DFT results

Interstitial Na at the C core of the 30° Shockley partial in SiC in F-43m (Burgers vector 1/6⟨112⟩, line along ⟨110⟩, glide plane (111), core structure: glide set, with its core atoms paired along the line, one defect per 12.3 Å of line) was studied in HSE06 on r2SCAN geometries (remark: not checked against measurements), where its most stable charge state (at the core, Fermi level at mid-gap) equals 1 e and its most stable charge state (in the bulk, Fermi level at mid-gap) equals 1 e.
Within DD-PBE0 on r2SCAN geometries, an added Cs atom in a-Si2N2O (Fermi level in the centre of the gap) (remark: not checked against measurements; a learned potential made the glass; the guest binds to a flaw of the glass in some cells) is found to have a most stable charge state of 1 e.
Within HSE06 on r2SCAN geometries, interstitial Li at the P core of the 30° Shockley partial in Ga1 P1 in F-43m (Burgers vector 1/6⟨112⟩, line along ⟨110⟩, glide plane (111), core structure: glide set, with its core atoms paired along the line, one defect per 15.4 Å of line) (remark: not checked against measurements) is found to have a most stable charge state (at the core, Fermi level at mid-gap) of -1 e and a most stable charge state (in the bulk, Fermi level at mid-gap) of 1 e.
an added Ti atom in a-Ga2O3 (Fermi level in the centre of the gap) was studied in r2SCAN+rVV10 on r2SCAN geometries (remark: not checked against measurements; a learned potential made the glass), where its most stable charge state equals 4 e.